compound	system	functional	remark	result
H-terminated Si(100)-(2×1) (one H per dimer atom)	C atom (in C7H7O; bonded to 2 H, O and C) of reacted benzaldehyde (turned into C7H7O (with H from the slab, on Si)), adsorbed at an areal density of 0.85/nm²	HSE06 ΔSCF on r²SCAN+rVV10 geometries	not checked against measurements; other products may be lower	core-level C 1s binding-energy shift (relative to C bonded to H, O and C in gaseous benzaldehyde) -2.22 eV
Ru(0001), with a quarter layer of O in hcp hollows (2×2)	C atom (bonded to O and 2 C; one of 2 alike) of intact adsorbed acetylacetone (enol), coverage 0.99 per nm²	r²SCAN ΔSCF on r²SCAN+rVV10 geometries	not checked against measurements	core-level C 1s binding-energy shift (relative to C bonded to O and 2 C in gaseous Hacac, 1.25, 1.43 and 1.50 Å from its heavy neighbours, after adding the adsorbate-free surface's work function) -1.79 eV; initial-state part of the C 1s shift (relative to C bonded to O and 2 C in gaseous Hacac, 1.25, 1.43 and 1.50 Å from its heavy neighbours, after adding the adsorbate-free surface's work function) 1.63 eV; final-state (screening) part of the C 1s shift (relative to C bonded to O and 2 C in gaseous Hacac, 1.25, 1.43 and 1.50 Å from its heavy neighbours, after adding the adsorbate-free surface's work function) -3.42 eV
hydroxylated α-cristobalite SiO2(101) (single silanols, 4.9 OH/nm²)	C atom (in C13H17HfO4; bonded to 3 C and Hf) of the adsorbed product of the step O-Hf(MeCp)2(OMe)* + O3 → O-Hf(MeCp)(OMe)(MeCpO3)* (earlier: Hf(MeCp)2Me(OMe) binds at O-H and loses Me as CH4), adsorbed at an areal density of 0.61/nm²	r²SCAN ΔSCF on r²SCAN+rVV10 geometries	not checked against measurements; the product may have lower forms	core-level C 1s binding-energy shift (relative to C bonded to 3 C and Hf in gaseous Hf(MeCp)2Me(OMe)) 0.56 eV; initial-state part of the C 1s shift (relative to C bonded to 3 C and Hf in gaseous Hf(MeCp)2Me(OMe)) 1.07 eV; final-state (screening) part of the C 1s shift (relative to C bonded to 3 C and Hf in gaseous Hf(MeCp)2Me(OMe)) -0.51 eV
clean TiN(100)	C atom (bonded to 2 H, C and Si) of intact adsorbed Si(nPr)Cl3, adsorbed at an areal density of 0.86/nm²	r²SCAN ΔSCF on r²SCAN+rVV10 geometries	not checked against measurements; at best metastable, as a reacted form is lower; a bond of the surface opens; the hole is probably overscreened in this small cell	core-level C 1s binding-energy shift (relative to C bonded to 2 H, C and Si in gaseous Si(nPr)Cl3, after adding the adsorbate-free surface's work function) -2.78 eV; final-state (screening) part of the C 1s shift (relative to C bonded to 2 H, C and Si in gaseous Si(nPr)Cl3, after adding the adsorbate-free surface's work function) -1.77 eV
bare α-Al2O3 (0001) substrate	C atom (bonded to H, O and 2 C) of intact adsorbed AlMe2(OiPr), adsorbed at an areal density of 0.73/nm²	PBEsol ΔSCF on r²SCAN+rVV10 geometries	not checked against measurements; at best metastable, as a reacted form is lower	shift in carbon 1s binding energy from that of carbon bonded to H, O and 2 C in an isolated AlMe2(OiPr) molecule 0.12 eV
a-HfO2 (6.7 OH/nm²)	C atom (bonded to 2 H, C and Ga; one of 3 alike) of intact adsorbed GaEt3, adsorbed at an areal density of 0.84/nm²	r²SCAN ΔSCF on r²SCAN+rVV10 geometries	not checked against measurements; one small patch, and a learned potential made the glass	core-level C 1s binding-energy shift (relative to C bonded to 2 H, C and Ga in gaseous GaEt3) -2.01 eV; initial-state part of the C 1s shift (relative to C bonded to 2 H, C and Ga in gaseous GaEt3) -0.82 eV; final-state (screening) part of the C 1s shift (relative to C bonded to 2 H, C and Ga in gaseous GaEt3) -1.19 eV
bare Mo(110)	C atom (in C2H6Si; bonded to 3 H and Si, and to Mo of the surface) of the adsorbed product of the step SiMe3* → SiMe2* + Me* (earlier: SiMe3(NMe2) dissociates at its bond to NMe2), coverage 0.89 per nm²	PBEsol ΔSCF on r²SCAN+rVV10 geometries	not checked against measurements; the product may have lower forms	C 1s BE shift from C attached to 3 H and one Si in TMSDMA vapor, after addition of the adsorbate-free substrate's work function -1.00 eV
O-covered Ir(111) (0.25 ML, fcc sites, 2×2)	C atom (in C6H5CoO; bonded to H, 2 C and Co; one of 5 alike) of reacted CoCp(CO)2 (split into C6H5CoO (on Ir) and CO (on Ir)), adsorbed at an areal density of 0.98/nm²	r²SCAN ΔSCF on r²SCAN+rVV10 geometries	not checked against measurements; other products may be lower	core-level C 1s binding-energy shift (relative to C bonded to H, 2 C and Co in gaseous CoCp(CO)2, after adding the adsorbate-free surface's work function) -1.04 eV; initial-state part of the C 1s shift (relative to C bonded to H, 2 C and Co in gaseous CoCp(CO)2, after adding the adsorbate-free surface's work function) 1.19 eV; final-state (screening) part of the C 1s shift (relative to C bonded to H, 2 C and Co in gaseous CoCp(CO)2, after adding the adsorbate-free surface's work function) -2.23 eV